r²SCAN-L predicts that KRbLiHgF6 (I-4m2) has a N(E) within ~0.4 eV of E_F of 0.460 states/eV per atom.
r²SCAN-L predicts that Heusler Co2MnGa (Fm-3m) has a N(E) within ~0.2 eV of E_F of 0.591 states/eV per atom, a Fermi-surface average of v_F of 2.165 10⁵ m/s, a spin polarisation near the Fermi level of 53.22 %, a highest spin magnetic moment among all atomic sites of 2.802 μ_B and an energy relative to the P4/mmm (form 1) phase of -68.70 meV/atom. Experiment gives it an ordered moment of 3 μB (L21, for Mn).
PBEsol predicts that Nb₂MoAl₁₂ (Cm, No. 8) has a cell volume per atom of 16 Å^3/atom.
PBEsol+D3(BJ) gives La₂GeBr₂ (P3̄m1, No. 164) a m_e* of 0.27 m₀.
HSE06 predicts that SnS2 (Fd-3m) (at 3 GPa) has a calculated energy band gap of 2.0 eV. In the lab, SnS2 (berndtite, P-3m1) at ambient pressure shows a band gap of 2.1 eV.
r2SCAN predicts that SrLa₂Al₂Ge₄ (P1, No. 1) (P1 order) has a cell volume per atom of 24 Å^3/atom.
LAK gives Ga₂Bi₂Se₅ (P3̄m1, No. 164) a N(E) within ~0.2 eV of E_F of 0.163 states/eV per atom.
r²SCAN+rVV10 gives SnGeO₃ (R3̄, No. 148) (+2% uniaxial strain along [11-20]) a cell volume per atom of 15 Å^3/atom.